{"compound": "Si9Ge3N16", "space_group": "P1", "system": "neutral missing N atom (V(N)) (site 8 of 16), 28-atom cell", "method": "PBEsol", "net spin moment of the cell [μB]": 1, "largest spin moment on one atom [μB]": 0.160}